A random alloy of Cu2Cd0.75Mn0.25GeS4 (Pmn21) was studied in r2SCAN, where its heat of mixing equals 1.0 meV/atom, its symmetric Margules parameter W equals 0.041 eV per shared site, its total spin moment per atom equals 0.00 μ_B/atom, its theoretical density equals 4.51 g cm⁻³ and its volume in excess of the Vegard's law prediction equals 0.0 %.
Within r2SCAN with HSE06 band edges, an O atom occupying a N lattice site in MgCN2 (R-3m) (in the growth limit that most favours this defect) is found to have a defect formation energy with EF halfway between the VBM and CBM of 3.12 eV.
Within r2SCAN, the (100) facet of β-Zr2O9P2 (top layer 2 O, then Zr2O5P2) is found to have an E_surf of 0.61 J/m².
Within HSE06, the (0001) surface of Sr3Co(CN)3 (P63/m) (ending in Sr3Co(CN)3 over Sr3Co(CN)3, from the bulk band edges) is found to have an ionization potential (IP) of 2.82 eV.
Within DD-RSH-CAM, substitutional Ir in C (Fd-3m) is found to have a transition level ε(+1/0) measured from the VBM of 3.37 eV and a transition level ε(+1/0) measured down from the CBM of 2.20 eV.
Within HSE06, a Nb-on-Y antisite in scheelite NbYO4 is found to have a transition level ε(+2/+1) measured from the VBM of 3.32 eV, a transition level ε(+2/+1) measured down from the CBM of 2.13 eV, a transition level ε(+1/0) measured from the VBM of 4.10 eV and a transition level ε(+1/0) measured down from the CBM of 1.36 eV.
Li on Zn's site in clinopyroxene ZnSiO3 (C2/c) (site 4e at 0 0.77 0.25, in the growth that favours it most) was studied in r2SCAN with HSE06 band edges (remark: further charges may be stable), where its ΔEf(q = 0) with the Fermi energy at the VBM equals 1.48 eV and its ΔEf(q = -1) with the Fermi energy at the VBM equals 3.03 eV.
The (10-11) surface of AlB2-type VB2 (P6/mmm) (ending in B over V) was studied in r2SCAN, where its tensile surface stress τ averaged over in-plane directions equals 4.8 N/m.
Within r2SCAN+rVV10, the (0001) facet of ScSiTe3 (P-31m) (top layer 3 Te, then Si) is found to have an E_surf of 0.14 J/m².
The (10-10) surface of NaBe4SbO7 (P63mc) (ending in half a plane of O over NaBeSbO, from the bulk band edges) was studied in r2SCAN, where its ionization potential (IP) equals 7.37 eV.
Within r2SCAN, the (0001) facet of MgBa2H6 (P-3m1) (top layer Ba, then 3 H) is found to have a change in distance of the outermost Ba atoms from the slab midplane on relaxation of -0.12 Å.
The (101) facet of GaPtAgO4 (Imma) (top layer a half layer of Ga, then Ag, from the bulk band edges) was studied in r2SCAN, where its conduction band minimum below the vacuum level equals 4.46 eV.
Within HSE06, the (100) facet of InTeCl (P21/c) (top layer TeCl, then In, from the bulk band edges) is found to have a conduction band minimum below the vacuum level of 4.17 eV.
Within r2SCAN+rVV10, Tl2SnB2O6 (R-3m) is found to have an energy above the convex hull of 37 meV/atom, a cohesive energy of 5.38 eV/atom, a theoretical density of 7.08 g cm⁻³ and a SOC-corrected formation energy of -1.904 eV/atom.
Within r2SCAN+rVV10, PtNiSr2 (R3m) is found to have an energy of exfoliation of 46.9 meV/Å^2, an exfoliation energy E_exf of 181 meV/atom, a monolayer density of states at the Fermi level of 0.36 per eV per atom, a monolayer WF of 2.95 eV and a net magnetisation M of the isolated layer of 1.17 μB per formula unit.
A F atom occupying a Te lattice site in Bi2Te3 (C2/m) (site multiplicity 4, Wyckoff letter i, coordinates 0.43, 0, 0.14) was studied in r2SCAN+rVV10 with HSE06 band edges, where its transition level ε(+1/0) measured from the VBM equals 0.54 eV and its transition level ε(+1/0) measured down from the CBM equals 0.00 eV.
PdBa4As (P2/m) was studied in r2SCAN+rVV10, where its enthalpy of formation equals -0.70 eV/atom.
Within HSE06, MoNbS4 (Pm) is found to have a theoretical energy band gap of an isolated layer of 0.71 eV.
Within r2SCAN, the (101) surface of Nb2P5 (Pnma) (ending in half a plane of P over P, Nb, half a plane of P and Nb) is found to have a WF of 5.21 eV.
A Sn atom occupying a Sb lattice site in SbP5O14 (Pnma) was studied in r2SCAN with HSE06 band edges, where its transition level ε(+1/0) measured from the VBM equals 2.50 eV, its transition level ε(+1/0) measured down from the CBM equals 3.82 eV, its transition level ε(0/−1) measured from the VBM equals 2.77 eV and its transition level ε(0/−1) measured down from the CBM equals 3.55 eV.
Within r2SCAN with HSE06 band edges, a Zr atom occupying a Bi lattice site in SnBiSbO6 (P-31c) (in the growth limit that most favours this defect) is found to have a defect formation energy with EF halfway between the VBM and CBM of 1.16 eV.
Within r2SCAN with HSE06 band edges, a Be atom occupying a B lattice site in SrB2O4 (Pbcn) (in the growth limit that most favours this defect) is found to have a defect formation energy with EF halfway between the VBM and CBM of 0.95 eV.
The (100) facet of Zr4N3 (C2/m) (top layer N, then 2 Zr) was studied in r2SCAN, where its WF equals 4.81 eV.
Within HSE06, the (001) facet of MgBa2O3 (C2/c) (top layer O, then Ba, from the bulk band edges) is found to have a conduction band minimum below the vacuum level of 0.25 eV.